1. CdZnO2 [P4/mmm, no. 123]: PBEsol (remark: doubtful: it includes the strain energy of another functional's geometry) energy of mixing from CdO and ZnO in the Fm-3m structure 106.6 meV/atom
2. Cd3ZnO4 [Pm-3m, no. 221]: SevenNet-l3i5 (machine-learned potential) (remark: doubtful: the cell and its end members may not have kept one structure) energy of mixing from CdO and ZnO in the Fm-3m structure 66.43 meV/atom